{"formula": "CdZrN2", "sg": "P3m1", "xc": "HSE", "lowest optical-branch frequency at the BZ center (negative for an imaginary mode) [cm^-1]": 76.65}
{"formula": "Y4SnPTe2", "sg": "P2/m", "case": "P2/m-ordered, unlike-pair fraction 46%", "xc": "DFT-LDA", "electronic DOS in a window of about ±0.4 eV centered on the Fermi energy [states/eV per atom]": 0.334}
{"formula": "MgMoN2", "sg": "P63/mmc", "xc": "DFT-LDA", "CBM effective mass [m0]": 0.59}
{"formula": "Ti3Pd3Ge2Si", "sg": "Imm2", "xc": "r²SCAN", "formation energy [eV/atom]": -0.69}
{"formula": "Ag4Ni4Bi", "sg": "I4/mmm", "case": "lattice fixed to that of Ag4Cd4Bi", "xc": "HSE", "theoretical VBM–CBM gap [eV]": 0.00}
{"formula": "ZrMnZn3Hg", "sg": "R3m", "case": "[0001] axis strained uniaxially by +2.4%", "xc": "HSE", "net spin moment [μB/atom]": 0.40}
{"formula": "V5NiSi2", "sg": "P-4m2", "xc": "HISS+SOC", "theoretical VBM–CBM gap [eV]": 0.00}
{"formula": "Sb4Se3", "sg": "R-3m", "case": "biaxially strained by +3% in the (0001) plane, cell otherwise fixed", "xc": "rev-vdW-DF2", "mean nearest-neighbour (NN) spacing [angstrom]": 2.924, "shortest bond length from Sb to its first coordination sphere [angstrom]": 2.883, "longest Sb–X distance (X = first-shell neighbor) [angstrom]": 3.059}